DFT results

[transition-state theory on HSE06-D3(BJ)//r²SCAN+rVV10] (100) silicon with a 2×1 dimer reconstruction and every dimer atom singly H-terminated, etch step (*Si)2(*SiH)SiH + HCl(g) → (*Si)2SiHCl + *SiH2 (HCl breaking the Si-Si dimer bond; doped with As; As in place of a subsurface Si, two bonds from the site), computational cell spanning 1.18 nm² in the surface plane (remark: r2SCAN+rVV10 missed its lab check on barriers; a state is metallic, and so sensitive to the k-mesh; for very heavy doping, and the dopant's effect is uncertain by about 0.1 eV; its electronic state is in doubt): log10 of the rate of passage through the TS in s⁻¹ per free site from the gas-phase reactant at 1 Torr and 25 °C = -13.6, log10 of the rate of passage through the TS in s⁻¹ per free site from the gas-phase reactant at 1 Torr and 250 °C = -6.0, log10 of the rate of passage through the TS in s⁻¹ per free site from the gas-phase reactant at 1 Torr and 600 °C = -1.8, decadic logarithm of the barrier-crossing rate constant in s⁻¹ from the adsorbed state at 25 °C = -7.3, decadic logarithm of the barrier-crossing rate constant in s⁻¹ from the adsorbed state at 250 °C = 1.2